Calculated properties

Crystal & Symmetry & System & Method & Remark & Result \\
\hline
ThRhAs & P-43m & - & DFT-PBEsol & - & electronic DOS in a window of about ±0.4 eV centered on the Fermi energy 0.929 states/eV per atom; ΔE relative to the F-43m configuration 563.3 meV per atom \\
ZrMnPt2 & Pmmm & - & DFT (LDA) & not the ground state & electronic DOS in a window of about ±0.4 eV centered on the Fermi energy 0.923 states/eV per atom; maximum spin magnetic moment on a single atom 2.430 μ_B \\
ordered SrMgZn0.5Hg1.5Si2 & P1 & Cm configuration, 39% heteroatomic pairs & DFT-r2SCAN & - & electronic DOS in a window of about ±0.4 eV centered on the Fermi energy 0.149 states/eV per atom \\
Mg3Y2CuAu & C2 & C2-ordered & DFT-PBEsol & - & electronic DOS in a window of about ±0.4 eV centered on the Fermi energy 0.627 states/eV per atom; ΔE relative to the Amm2 configuration 4.482 meV per atom \\
TaPt3Se8 & C2/m & +1.6% uniaxial strain along [001], other dimensions held & HSE03 & - & electronic DOS in a window of about ±0.4 eV centered on the Fermi energy 0.226 states/eV per atom \\
In4NP2Sb & P3m1 & P3m1 configuration, 10% heteroatomic pairs & DFT-HSE06 & - & electronic DOS in a window of about ±0.4 eV centered on the Fermi energy 0.071 states/eV per atom \\
ordered Sn1.25Si0.75Pb & P3m1 & at 2 GPa & DFT-r2SCAN & - & electronic DOS in a window of about ±0.4 eV centered on the Fermi energy 0.184 states/eV per atom \\
Si2CGe & Cm & +1.5% (001) biaxial strain & DFT-r2SCAN & - & electronic DOS in a window of about ±0.4 eV centered on the Fermi energy 0.071 states/eV per atom; strain energy E_s 5.148 meV per atom; mean biaxial stress (tension positive) 3.655 GPa \\
ordered CaNbSn0.5Ge0.5 & Cmcm & +1% [010] uniaxial strain & DFT-r2SCAN & - & electronic DOS in a window of about ±0.4 eV centered on the Fermi energy 0.605 states/eV per atom; strain energy E_s 0.595 meV per atom; σ_uniaxial (tensile > 0) 0.795 GPa \\
TaSn2PtTe8 & P3m1 & - & DFT-HSE06 & - & electronic DOS in a window of about ±0.4 eV centered on the Fermi energy 0.395 states/eV per atom \\
Ti10ON & P-1 & +2% [001] uniaxial strain & DFT (LDA) & - & electronic DOS in a window of about ±0.4 eV centered on the Fermi energy 0.961 states/eV per atom \\
Zn6Te5Se & C2/m & - & DFT-r2SCAN & - & electronic DOS in a window of about ±0.4 eV centered on the Fermi energy 0.385 states/eV per atom \\
Sc3SnO2 & P6_3/mmc & sheared by +2.25% between the [0001] and [1-100] axes & TM & - & electronic DOS in a window of about ±0.4 eV centered on the Fermi energy 0.474 states/eV per atom \\
La2CuO4 & Cmce & - & DFT (LDA) & - & electronic DOS in a window of about ±0.4 eV centered on the Fermi energy 0.155 states/eV per atom \\
Y3Ni3Cd2N2 & R-3m & - & DFT-HSE06 & - & electronic DOS in a window of about ±0.4 eV centered on the Fermi energy 0.314 states/eV per atom \\
CuInSbSe4 & Imma & at the lattice parameters of CuInSbS4 & DFT-PBEsol & - & electronic DOS in a window of about ±0.4 eV centered on the Fermi energy 0.260 states/eV per atom \\